Compound; Symmetry; System; Theory; Remark; Result
monoclinic HfPtSe₄; C2/m; -0.8% (100) biaxial strain; r²SCAN+D3(BJ); doubtful: the gap is so narrow that the bands may be crossed or inverted; theoretical minimum direct band gap 0.613 eV
hcp Tc; P63/mmc; -; PBEsol; -; "ab-plane ρ × λ 5.502 10⁻¹⁶ Ω m²; ρ × λ parallel to the c axis 3.796 10⁻¹⁶ Ω m²"
orthorhombic PbSi₂C₂Sn; Imm2; -; PBE; -; mean atomic volume 19 A^3/atom
CuBr; Pa-3; at 2 GPa; PBE; -; minimum optical phonon frequency ω_min at the Γ point (imaginary modes negative) 45.39 cm-1
cubic Mg₃Bi; Pm3̄m; in the Mg₃Sb lattice; LDA (VWN); doubtful; average Fermi velocity 9.958 10⁵ m/s
rhombohedral InGaAl₂O₆; R3; -; SevenNet-l3i5 (machine-learned potential); without LO-TO splitting; highest phonon wavenumber at q = 0 (without LO–TO splitting) 670 cm-1
cubic AuSn₂; Fm3̄m; in the AuGa₂ lattice; LDA; doubtful; average Fermi velocity 9.250 10⁵ m/s
tetragonal Mn₃NiC; P4/mmm; in the Mn₃NiN lattice; PBEsol; doubtful; "mean density of states in a window of roughly ±0.2 eV centred on EF 0.623 states/eV per atom; spin polarisation near the Fermi level 50.41 %; largest local spin magnetic moment μ_spin 3.468 μB"